DFT results

Calculations on In2GaAs3 (space group Cm) with PBEsol yield a theoretical band gap of 0.00 eV.
With GLLB-SC, we obtain for GaAlSb2 (space group P-4m2) a theoretical band gap of 1.20 eV.
Calculations on tetragonal BaPbHf2O6 (space group P4/mmm, no. 123) (under 5 GPa pressure) with PBE0 yield a theoretical band gap of 5.47 eV.
Calculations on tetragonal In2AlSb3 (space group I-4m2, no. 119) with PBE yield a theoretical band gap of 0.24 eV.